DFT results

At the PET-OMat-S (machine-learned potential) level, ordered Zr$_{0.25}$Ti$_{0.75}$CoGe [Pm, monoclinic] shows a Hill shear modulus of 74.04 GPa, a modulus of elasticity (Hill average) of 191.3 GPa, a max. Γ phonon freq. (computed cell) of 301.3 cm-1, a formation energy referenced to the Pnma phases of ZrCoGe and TiCoGe of 8.184 meV per atom, a Poisson's ratio ν$_H$ in the Hill approximation of 0.292 and a longitudinal sound speed in the polycrystalline material of 5.856 km s⁻¹. According to SevenNet-l3i5 (machine-learned potential), RbZn$_2$BO$_3$Cl$_2$ [R32, rhombohedral] has a Hill shear modulus of 12.89 GPa, a modulus of elasticity (Hill average) of 33.80 GPa, an elastic constant C$_{11}$ of 82.26 GPa, an elastic constant C$_{12}$ of 33.93 GPa, an elastic constant C$_{13}$ of 16.41 GPa and an elastic constant C$_{33}$ of 25.38 GPa. At the PET-OMat-S (machine-learned potential) level, Fe7Ga3 [C2/m] shows a Hill shear modulus of 53.35 GPa, a modulus of elasticity (Hill average) of 139.4 GPa, a Poisson's ratio ν$_H$ in the Hill approximation of 0.307, a longitudinal sound speed in the polycrystalline material of 4.870 km s⁻¹, a transverse acoustic velocity v$_T$ in polycrystalline form of 2.571 km s⁻¹ and an elastic Debye temperature θ$_D$ of 370.2 K. At the EAM (force field) level, PtPd8 [I4/mmm] shows a Hill shear modulus of 54.96 GPa, a modulus of elasticity (Hill average) of 150.6 GPa, an elastic constant C$_{11}$ of 280.5 GPa, an elastic constant C$_{12}$ of 127.2 GPa, an elastic constant C$_{13}$ of 171.8 GPa and an elastic constant C$_{33}$ of 238.3 GPa. According to HSE06, ordered Mg$_{0.2}$Cd$_{0.6}$Hg$_{0.2}$Se$_{0.2}$Te$_{0.8}$ [Cm, monoclinic] has a Hill shear modulus of 14.84 GPa, a modulus of elasticity (Hill average) of 39.69 GPa, a formation energy referenced to the Imm2 phases of Cd$_4$HgSeTe$_4$ and Mg$_4$HgSeTe$_4$ of 5.258 meV per atom, a Poisson's ratio ν$_H$ in the Hill approximation of 0.337, a longitudinal sound speed in the polycrystalline material of 3.265 km s⁻¹ and a transverse acoustic velocity v$_T$ in polycrystalline form of 1.618 km s⁻¹. According to PBEsol, CsRbHg$_3$Sn$_2$S$_8$ [P1, triclinic] has a Hill shear modulus of 7.48 GPa, a modulus of elasticity (Hill average) of 19.54 GPa, a max. Γ phonon freq. (computed cell) of 343.8 cm-1, a formation energy referenced to the P$\bar{1}$ phases of Cs$_2$Hg$_3$Sn$_2$S$_8$ and Rb$_2$Hg$_3$Sn$_2$S$_8$ of 0.490 meV per atom, a Poisson's ratio ν$_H$ in the Hill approximation of 0.306 and a longitudinal sound speed in the polycrystalline material of 2.292 km s⁻¹. According to PET-OMat-S (machine-learned potential), ordered Hf$_{1.5}$Zr$_{0.5}$Ni$_3$ [Cm, monoclinic] has a Hill shear modulus of 43.35 GPa, a modulus of elasticity (Hill average) of 119.1 GPa, a max. Γ phonon freq. (computed cell) of 352.6 cm-1, a formation energy referenced to the Cmce phases of Zr$_2$Ni$_3$ and Hf$_2$Ni$_3$ of 1.164 meV per atom, a Poisson's ratio ν$_H$ in the Hill approximation of 0.373 and a longitudinal sound speed in the polycrystalline material of 4.466 km s⁻¹. According to SevenNet-l3i5 (machine-learned potential), Ca$_5$MgTeS$_5$ [Cm, monoclinic] has a Hill shear modulus of 25.76 GPa, a modulus of elasticity (Hill average) of 64.68 GPa, a max. Γ phonon freq. (computed cell) of 266.0 cm-1, a formation energy referenced to the C2/m phases of Ca$_5$MgS$_6$ and Ca$_5$MgTe$_6$ of 38.06 meV per atom, a Poisson's ratio ν$_H$ in the Hill approximation of 0.255 and a longitudinal sound speed in the polycrystalline material of 5.160 km s⁻¹. At the MACE-MPA-0 (machine-learned potential) level, Ca$_2$HfO$_4$ [Pbam, orthorhombic] shows a Hill shear modulus of 68.12 GPa, a modulus of elasticity (Hill average) of 173.8 GPa, a Poisson's ratio ν$_H$ in the Hill approximation of 0.276, a longitudinal sound speed in the polycrystalline material of 6.219 km s⁻¹, a transverse acoustic velocity v$_T$ in polycrystalline form of 3.459 km s⁻¹ and an elastic Debye temperature θ$_D$ of 482.3 K. According to PET-OMat-S (machine-learned potential), WRu12 [Im-3] has a Hill shear modulus of 74.44 GPa, a modulus of elasticity (Hill average) of 204.8 GPa, an elastic constant C$_{11}$ of 442.4 GPa, an elastic constant C$_{12}$ of 188.8 GPa, an elastic constant C$_{44}$ of 51.33 GPa and a Poisson's ratio ν$_H$ in the Hill approximation of 0.375. At the PET-OMat-S (machine-learned potential) level, Nb$_2$MnPd [P4/mmm, tetragonal] shows a Hill shear modulus of 32.68 GPa, a modulus of elasticity (Hill average) of 92.56 GPa, an elastic constant C$_{11}$ of 272.3 GPa, an elastic constant C$_{12}$ of 123.4 GPa, an elastic constant C$_{13}$ of 150.5 GPa and an elastic constant C$_{33}$ of 265.6 GPa. At the MACE-MPA-0 (machine-learned potential) level, Ba$_2$Nb$_2$O$_7$ [C2/m, monoclinic] shows a Hill shear modulus of 18.96 GPa, a modulus of elasticity (Hill average) of 50.30 GPa, a Poisson's ratio ν$_H$ in the Hill approximation of 0.326, a longitudinal sound speed in the polycrystalline material of 4.247 km s⁻¹, a transverse acoustic velocity v$_T$ in polycrystalline form of 2.156 km s⁻¹ and an elastic Debye temperature θ$_D$ of 260.0 K. At the MACE-MPA-0+D3(BJ) (machine-learned potential) level, ordered Cs$_{1.5}$Rb$_{0.5}$CaH$_4$ [Amm2, orthorhombic] shows a Hill shear modulus of 12.68 GPa, a modulus of elasticity (Hill average) of 32.35 GPa, a max. Γ phonon freq. (computed cell) of 1271 cm-1, a formation energy referenced to the I4/mmm phases of Cs$_2$CaH$_4$ and Rb$_2$CaH$_4$ of 2.156 meV per atom, a Poisson's ratio ν$_H$ in the Hill approximation of 0.275 and a longitudinal sound speed in the polycrystalline material of 3.625 km s⁻¹. According to MACE-MPA-0 (machine-learned potential), RbScTl$_2$Cl$_6$ [R3, rhombohedral] has a Hill shear modulus of 4.27 GPa, a modulus of elasticity (Hill average) of 11.59 GPa, an elastic constant C$_{11}$ of 22.39 GPa, an elastic constant C$_{12}$ of 15.70 GPa, an elastic constant C$_{13}$ of 9.18 GPa and an elastic constant C$_{33}$ of 14.50 GPa. At the MACE-MPA-0 (machine-learned potential) level, ordered YbNi$_2$As$_{1.5}$P$_{0.5}$ [Amm2, orthorhombic] shows a Hill shear modulus of 46.24 GPa, a modulus of elasticity (Hill average) of 120.7 GPa, a max. Γ phonon freq. (computed cell) of 334.0 cm-1, a formation energy referenced to the I4/mmm phases of YbNi$_2$P$_2$ and YbNi$_2$As$_2$ of -0.293 meV per atom, a Poisson's ratio ν$_H$ in the Hill approximation of 0.305 and a longitudinal sound speed in the polycrystalline material of 4.312 km s⁻¹. According to PBEsol, RbScF$_2$Cl$_2$ [P4/mmm, tetragonal] has a Hill shear modulus of 23.43 GPa, a modulus of elasticity (Hill average) of 59.81 GPa, an elastic constant C$_{11}$ of 131.3 GPa, an elastic constant C$_{12}$ of 13.42 GPa, an elastic constant C$_{13}$ of 15.79 GPa and an elastic constant C$_{33}$ of 66.79 GPa.